Calculated properties

When orthorhombic GaScMgSe4 (#16) is calculated with LAK, the formation energy from the elements is -1.22 eV per atom.